First-principles data

## Sc$_5$S$_6$ [C2/m, #12]
DFT-r2SCAN results
formation energy from the elements: -2.22 eV/atom

## PtCo$_2$TiSi$_5$ [P3m1, #156]
DFT-PBEsol results
formation energy from the elements: -0.62 eV/atom

## Co$_4$MnGe$_6$ [I-42m, #121]
DFT-r2SCAN results
formation energy from the elements: -0.08 eV/atom

## AlRuMo [P-6m2, #187]
RPA@r²SCAN results
formation energy from the elements: -0.12 eV/atom

## PdNi3S4 [P-43m]
DFT-PBEsol results
formation energy from the elements: -0.23 eV/atom

## Ga2Zn2O5 [P-3m1]
r²SCAN+rVV10 results
formation energy from the elements: -1.82 eV/atom

## PdPtGe$_2$Si$_2$ [R-3m, #166]
DFT-HSE06 results
remark: doubtful: it includes the strain energy of another functional's geometry
formation energy from the elements: -0.28 eV/atom

## ordered In$_{0.2}$Al$_{0.8}$P$_{0.2}$Sb$_{0.8}$ [I-4, #82]
DFT-PBEsol results
formation energy from the elements: -0.17 eV/atom

## Ta$_3$C$_2$ [Cmcm, #63]
SevenNet-l3i5 (machine-learned potential) results
formation energy from the elements: -0.46 eV/atom

## Mo$_2$HfN$_2$ [Immm, #71]
RPA@r²SCAN results
formation energy from the elements: -0.67 eV/atom

## InPt$_2$Y$_2$ [P4/mbm, #127]
DFT-PBEsol results
formation energy from the elements: -1.08 eV/atom

## GeTe$_2$ [P4$_1$2$_1$2, #92]
DFT-HSE06 results
formation energy from the elements: 0.01 eV/atom

## Ag$_3$Pt$_4$ [R3, #146]
DFT-PBEsol results
formation energy from the elements: 0.02 eV/atom

## Hf3TaAl2C2 [P-6m2]
DFT-PBEsol results
formation energy from the elements: -0.69 eV/atom

## Ag2SnGeSi2P6 [P1], P1 order with 57% unlike pairs
DFT-HSE06 results
remark: doubtful: it includes the strain energy of another functional's geometry
formation energy from the elements: -0.07 eV/atom

## TaHfSe$_3$Te [P3m1, #156]
vdW-DF results
formation energy from the elements: -0.96 eV/atom